Q: What does HSE06 give for titanium replacing platinum in Al3Pt2 (space group P-3m1) (sublattice concentration 1/18) (remark: doubtful: it includes the strain energy of another functional's geometry)?
A: The substitution energy is 4.29 eV.

Task: estimate the PET-OMAD-S (machine-learned potential) result for antimony replacing arsenic in CuBaAs (space group I41md) (sublattice concentration 1/10).
Answer: substitution energy 0.30 eV

Q: What does r2SCAN give for As substituting for Sb in Y2Pt9Sb (space group P4/mmm) (1 in 4)?
A: The substitution energy is 0.89 eV.

Task: estimate the PBEsol result for cesium replacing potassium in KBS2 (space group R-3c) (sublattice concentration 1/6).
Answer: substitution energy -0.03 eV

Task: estimate the OFR2 result for silver replacing platinum in Al2PtIrMg4 (space group P-6m2) (sublattice concentration 1/4) (remark: doubtful: it includes the strain energy of another functional's geometry).
Answer: substitution energy 2.24 eV

Task: estimate the PET-OMat-S (machine-learned potential) result for Ni substituting for Li in CsLi2BiBr6 (space group R-3) (1 in 6).
Answer: substitution energy 3.44 eV

Q: What does PBEsol give for Al substituting for Zn in ZnO2 (space group Pa-3) (1 in 16)?
A: The substitution energy is -1.94 eV.

Task: estimate the LDA result for arsenic replacing copper in Cu2La2O5 (space group Pbam) (sublattice concentration 1/8) (remark: doubtful: it includes the strain energy of another functional's geometry).
Answer: substitution energy -0.55 eV

Task: estimate the SevenNet-l3i5 (machine-learned potential) result for Fe substituting for Co in V2CrCo (space group P4/mmm) (1 in 8).
Answer: substitution energy -0.22 eV

Task: estimate the MS-B86bl result for W substituting for Nb in Ti3Ta4NbC4 (space group P3m1) (1 in 4) (remark: doubtful: it includes the strain energy of another functional's geometry).
Answer: substitution energy 0.57 eV

Q: What does r2SCAN+rVV10 give for manganese replacing silicon in orthorhombic ZnSiN2 (space group Pna21) (sublattice concentration 1/8)?
A: The substitution energy is 3.75 eV.

Task: estimate the PBEsol result for phosphorus replacing selenium (site 1 of 3) in Sn3Pb4S4Se3 (space group Cm) (sublattice concentration 1/9) (remark: doubtful).
Answer: substitution energy 1.35 eV

Q: What does r2SCAN+rVV10 give for nickel replacing zirconium in Zr3O (space group P6322) (sublattice concentration 1/18) (remark: doubtful: it includes the strain energy of another functional's geometry)?
A: The substitution energy is 1.59 eV.

Q: What does TM give for nickel replacing palladium in B20 AlPd (sublattice concentration 1/16) (remark: doubtful: it includes the strain energy of another functional's geometry)?
A: The substitution energy is 0.70 eV.

Q: What does r2SCAN give for Ag substituting for Cu in SrPt2CuGa (space group I-4m2) (1 in 5)?
A: The substitution energy is 0.32 eV.

Task: estimate the LDA result for silicon replacing carbon in 211 MAX phase AlV2C (sublattice concentration 1/8) (remark: doubtful: it includes the strain energy of another functional's geometry).
Answer: substitution energy 4.09 eV

Q: What does PBEsol give for indium replacing tin (site 2 of 2) in ordered Sn0.25Si0.25Ge0.5 (space group Pmc21) (sublattice concentration 1/8) (remark: doubtful)?
A: The substitution energy is 0.32 eV.

Task: estimate the r2SCAN+SOC result for niobium replacing zirconium (6-fold site) in AlZr3N2 (space group P63/mmc) (sublattice concentration 1/24) (remark: doubtful: it includes the strain energy of another functional's geometry).
Answer: substitution energy 1.64 eV

Task: estimate the PBEsol result for Zr substituting for Sc in a sheet of ScOBr (1 in 8) (remark: doubtful).
Answer: substitution energy 2.11 eV

Q: What does r2SCAN+SOC give for tin replacing antimony in Y4SbAsSe2 (space group P2/m) (sublattice concentration 1/4) (remark: doubtful: it includes the strain energy of another functional's geometry)?
A: The substitution energy is 0.89 eV.

Task: estimate the PBEsol result for indium replacing zinc (next to 3 Se and 1 Te) in Zn3Se2Te (space group C222) (sublattice concentration 1/12).
Answer: substitution energy 1.22 eV

Task: estimate the mBEEF result for niobium replacing titanium in TiSrBaSe4 (space group P21/m) (sublattice concentration 1/4) (remark: doubtful: it includes the strain energy of another functional's geometry).
Answer: substitution energy 1.90 eV

Q: What does OFR2 give for Sb substituting for Fe in FeSi2 (space group P4/mmm) (1 in 8) (remark: doubtful: it includes the strain energy of another functional's geometry)?
A: The substitution energy is 6.97 eV.

Q: What does r2SCAN+D3(BJ) give for antimony replacing tellurium (next to 1 V and 2 Zr) in VZr3Te8 (space group R-3m) (sublattice concentration 1/16) (remark: doubtful: it includes the strain energy of another functional's geometry)?
A: The substitution energy is 1.47 eV.